Calculated properties

At the PBEsol ΔSCF on r2SCAN+rVV10 geometries level, an O atom (bonded to C, and to Zn of the surface) of intact adsorbed CO2 on clean amorphous InGaZnO₄ (coverage = 0.86/nm2) (remark: not checked against measurements; one small patch, and a learned potential made the glass; a bond of the surface opens) shows an O 1s core-level shift (CLS) from the line of O bound to C in gas-phase CO₂ of -3.52 eV.